{"compound": "Ca2SrSe3", "space_group": "Immm", "method": "r²SCAN+rVV10", "K/G": 1.48, "longitudinal acoustic velocity [km/s]": 4.87, "transverse sound velocity [km/s]": 2.90, "average elastic wave velocity vm [km/s]": 3.21, "Debye temperature θD [K]": 317, "κ_min [W/m·K]": 0.65}
{"compound": "AgGe2AsS6", "space_group": "C2/c", "method": "r2SCAN", "K/G": 2.16, "longitudinal acoustic velocity [km/s]": 3.73, "transverse sound velocity [km/s]": 1.99, "average elastic wave velocity vm [km/s]": 2.23, "Debye temperature θD [K]": 235, "κ_min [W/m·K]": 0.54}
{"compound": "C20H18N4", "space_group": "P-1", "method": "r²SCAN+rVV10", "K/G": 2.60, "longitudinal acoustic velocity [km/s]": 4.03, "transverse sound velocity [km/s]": 2.03, "average elastic wave velocity vm [km/s]": 2.28, "Debye temperature θD [K]": 324, "κ_min [W/m·K]": 1.0}
{"compound": "Pr2Li2Ge3", "space_group": "Cmcm", "method": "r2SCAN", "remark": "metallic, and in good metals electrons carry most of the heat", "K/G": 1.31, "longitudinal acoustic velocity [km/s]": 4.76, "transverse sound velocity [km/s]": 2.93, "average elastic wave velocity vm [km/s]": 3.23, "Debye temperature θD [K]": 349, "κ_min [W/m·K]": 0.78}
{"compound": "W5V2", "space_group": "C2/m", "method": "r2SCAN", "remark": "metallic, and in good metals electrons carry most of the heat", "K/G": 2.38, "longitudinal acoustic velocity [km/s]": 5.26, "transverse sound velocity [km/s]": 2.73, "average elastic wave velocity vm [km/s]": 3.05, "Debye temperature θD [K]": 368, "κ_min [W/m·K]": 0.98}
{"compound": "C6H6ClO2PSn", "space_group": "P-1", "method": "r²SCAN+rVV10", "K/G": 2.24, "longitudinal acoustic velocity [km/s]": 3.18, "transverse sound velocity [km/s]": 1.68, "average elastic wave velocity vm [km/s]": 1.88, "Debye temperature θD [K]": 244, "κ_min [W/m·K]": 0.69}
{"compound": "SrMg5Ge2", "space_group": "Immm", "method": "r2SCAN", "remark": "metallic, and in good metals electrons carry most of the heat", "K/G": 1.26, "longitudinal acoustic velocity [km/s]": 5.46, "transverse sound velocity [km/s]": 3.39, "average elastic wave velocity vm [km/s]": 3.74, "Debye temperature θD [K]": 389, "κ_min [W/m·K]": 0.83}
{"compound": "Pb3ZnLa5", "space_group": "P6_3/mcm", "method": "r2SCAN", "remark": "metallic, and in good metals electrons carry most of the heat", "K/G": 2.29, "longitudinal acoustic velocity [km/s]": 3.12, "transverse sound velocity [km/s]": 1.64, "average elastic wave velocity vm [km/s]": 1.83, "Debye temperature θD [K]": 171, "κ_min [W/m·K]": 0.35}
{"compound": "Mn4GeSe8", "space_group": "R-3m", "method": "r2SCAN", "remark": "metallic, and in good metals electrons carry most of the heat", "K/G": 1.42, "longitudinal acoustic velocity [km/s]": 3.77, "transverse sound velocity [km/s]": 2.27, "average elastic wave velocity vm [km/s]": 2.52, "Debye temperature θD [K]": 265, "κ_min [W/m·K]": 0.58}
{"compound": "Pt2BaGe2", "space_group": "C2/m", "method": "r2SCAN", "remark": "metallic, and in good metals electrons carry most of the heat", "K/G": 2.42, "longitudinal acoustic velocity [km/s]": 3.19, "transverse sound velocity [km/s]": 1.65, "average elastic wave velocity vm [km/s]": 1.85, "Debye temperature θD [K]": 193, "κ_min [W/m·K]": 0.44}
{"compound": "Ga4Ir5Mg", "space_group": "P4/mmm", "method": "r2SCAN", "remark": "metallic, and in good metals electrons carry most of the heat", "K/G": 2.31, "longitudinal acoustic velocity [km/s]": 4.83, "transverse sound velocity [km/s]": 2.53, "average elastic wave velocity vm [km/s]": 2.83, "Debye temperature θD [K]": 350, "κ_min [W/m·K]": 0.95}
{"compound": "ZnNiPt2O6", "space_group": "Cmmm", "method": "r²SCAN+U", "K/G": 3.13, "longitudinal acoustic velocity [km/s]": 5.83, "transverse sound velocity [km/s]": 2.76, "average elastic wave velocity vm [km/s]": 3.10, "Debye temperature θD [K]": 420, "κ_min [W/m·K]": 1.3}